Simulation summary

crystal, space group, system, theory, remark, result
CH2C(C)O + O → CHC(C)O + OH reaction with all species adsorbed on Mo(110), -, -, rev-vdW-DF2, this method missed its lab check, E_a relative to separately adsorbed reactants 1.75 eV
imidazole adsorbed on amorphous SiO2 with 4.1 OH per nm², -, "coverage 0.69 per nm², intact", r²SCAN+rVV10, "one small patch, and a learned potential made the glass; the surface is metastable, as it has a lower form", Bader net charge on the adsorbed molecule or its fragments 0.09 e; shift in the local vacuum level above the surface upon adsorption 0.10 eV
reaction Ti(C6H6)2* → Ti(cyclo[CCHCHCHCHCH])(C6H6)* + H* on Si-terminated C54-TiSi2(111) precovered with 15.4 Si per nm², -, 1.82 nm² cell, r²SCAN+rVV10//rev-vdW-DF2, "the same calculation in rev-vdW-DF2 missed its lab check on clean surfaces' barriers; the surface itself rearranges; the layer rearranges into a lower form than its reference; the barrier may be too high, as the path starts above the reactants' lowest state; the layer is metastable; the barrier may be too low, as DFT didn't follow the whole path", reverse E_a relative to isolated adsorbed products 2.03 eV
amorphous InGaZnO4, -, "O atom (neighbours Ga at 1.85 Å (which has 4 O), Ga at 1.86 Å (4 O), Zn at 2.00 Å (4 O); 2.83 Å from the defect) at an O vacancy (charge +2; the missing O was bonded to 1 In and 2 Ga; nearest metals In at 2.1 Å, Ga at 2.6 Å, Ga at 2.7 Å, Ga at 2.8 Å and Zn at 3.0 Å)", DFT-r2SCAN, such values missed their lab check; a learned potential made the glass; includes a lasting rearrangement of the glass, oxygen-17 quadrupolar coupling C_Q 5.17 MHz; quadrupole asymmetry parameter η 0.77
the gas-phase dissociative electron attachment e⁻ + AlF2Cl → AlF2 + Cl⁻, -, -, B2GP-PLYP-D3(BJ)//ωB97X-D3(BJ), not checked against measurements, thermodynamic threshold (T = 0 K) 1.40 eV
H-terminated GaN(0001)-(2×2) with N adatoms, -, "reaction H(g) + H* → H2(g) (abstraction by a radical) at a surface N adatom, 1.05 nm² cell", rev-vdW-DF2//r²SCAN+rVV10, not checked against measurements, "energy of adsorption before reaction, with negative values for bound states -0.06 eV; E_rxn (separated products vs. separated reactants) 0.07 eV; ΔE_rxn from the separated reactants to the adsorbed products, prior to desorption 0.01 eV; product desorption energy 0.06 eV"
amorphous In-Ga-Zn oxide (In:Ga:Zn = 4:2:3), -, "O atom (bonded to 3 In and 1 Zn; 3.14 Å from the defect) at an O vacancy holding two H (charge +2; as one H on metal and a hydroxyl; the missing O was bonded to 3 In; nearest metals In at 2.0 Å, In at 2.2 Å, In at 2.2 Å, Ga at 3.0 Å and Zn at 3.1 Å)", LAK on r²SCAN geometries, such values missed their lab check; a learned potential made the glass, oxygen-17 quadrupolar coupling C_Q -3.67 MHz
theta-TaN, -, Al_Ta center, DFT-PBEsol, not checked against measurements, "minimum principal component of the elastic dipole tensor (positive = expansive) -4.4 eV; second-largest principal component of the elastic dipole tensor (positive if the defect expands the lattice) -4.4 eV; P_1 (elastic dipole principal values ordered P_1 ≥ P_2 ≥ P_3, positive for dilatation of the crystal) -3.6 eV"
*Al(CH3)3 → *Al(CH3)2 + *CH3 on Rh(111) (CH3 precoverage 3.0 nm⁻²), -, 1.01 nm² cell, RPBE//rev-vdW-DF2, "the layer rearranges into a higher form than its reference, and a lower one may exist; the search may have missed a lower arrangement of the layer; only an estimate, as no saddle converged; the top lies below the separated reactants or products", "E_a from the adsorbed reactant -0.04 eV; transition-state level on the energy profile, with the gas-phase reactant as zero -0.96 eV; change in transition-state energy from the clean surface, with both energies relative to the gas -0.11 eV"
acid hydrolysis of the Si–O bond in the SiO2 cluster model SiF3-OSi(OSiH3)3 by aqueous H3O⁺, -, "3 further explicit waters, etchant at 1 mol/L, associative path", ωB97M-V/SMD//B3LYP-D4, "this method missed its lab check; probably too high, as the hydronium must stay beside the bond", largest free energy barrier at 25 °C measured from the reactants or any preceding minimum 64.0 kJ mol⁻¹; per-bond log10 TST rate (rate in s⁻¹) for 1 M etchant at T = 25 °C 1.6; log_10 of the per-bond second-order Eyring rate constant (M⁻¹ s⁻¹) at 25 °C in the dilute limit 1.6
Si, Fd-3m, "ordered alloy with Bi on 1 of 16 Si sites, neutral Si15Bi cell of symmetry F-43m, in tension along [111], other stresses relaxed", DFT-PBEsol, not checked against measurements; earlier instabilities weren't tested, ideal tensile strength σ_ideal at the first Cauchy stress maximum 15.7 GPa; nominal tensile strain at the stress maximum 17.5 %; relative change in theoretical tensile strength σ_th vs. the pure host -22.5 %
amorphous Si3N4 with 4.3 NH2 and 4.3 NH per 100 Å² of surface, -, "full inhibitor layer of pivalic acid (bound by tBuCOOH + NH2* → C5H9O2* + NH3), 1.16 nm² cell, 3.4 molecules per nm²", optB88-vdW//r²SCAN+rVV10, r2SCAN+rVV10 missed its lab check on layers' densities and losses; one patch of a glass that a learned potential made; the slab has a lower form, total reaction energy of the layer divided by its number of molecules -0.76 eV; energy change on re-adsorption of the most loosely bound inhibitor molecule -0.53 eV
"hydroxylated monoclinic HfO2(-111), with 2.3 terminal OH and 2.3 bridging OH per nm²", -, "Br atom (bonded to Hf of the surface; accepting an H bond from O) of reacted HfBr4 (split into Br3Hf (on Hf and O) and Br (on Hf)), coverage 0.76 per nm²", r²SCAN+rVV10, other products may be lower, bromine–hafnium bond distance to the surface 2.68 angstrom; acceptor···H separation in the H bond accepted from O–H 2.11 angstrom; vertical distance above the highest heavy atom of the adsorbate-free surface 1.1 angstrom
bare Ru(0001) surface, -, "reaction MoCl5 → MoCl4* + Cl* at a full inhibitor layer of acetic acid (bound by AcOH → C2H3O2* + ½ H2; 7.6 per nm²), 1.57 nm² cell", optB88-vdW//r²SCAN+rVV10, "not checked against measurements; the inhibitors move aside, over an unknown barrier", "TS energy relative to separated reactants 0.81 eV; transition-state energy difference between the inhibited and uninhibited surfaces (inhibited − uninhibited, each at its best site) 5.76 eV"
AlRu, Pm-3m, "isolated 1.9 nm thick (110) slab, 9 atomic layers, with 7.9 H atoms/nm² adsorbed in an ordered layer on the top face, 300 K, current along [001]", DFT-r2SCAN, "not checked against measurements; a slightly lower magnetic state may exist; for the clean film: magnetic here, unlike the bulk, perhaps spuriously; for the clean film: functionals differ widely on its moments", ballistic conductance relative to the clean film along the same crystal direction 0.953
H-covered Si(001)-2×1, -, "reaction SnCl4(g) + H* → SnCl3* + HCl(g) (exchange with a surface group; the two bonds swap partners) at a surface Ge atom next to Ge, 2.36 nm² cell", transition-state theory on ωB97M-V//r²SCAN+rVV10, not checked against measurements; other bonds change too, log10 of the rate constant in s⁻¹ from the adsorbed state at 800 °C 7.0; log10 of the rate constant in s⁻¹ from the adsorbed state at 1000 °C 8.0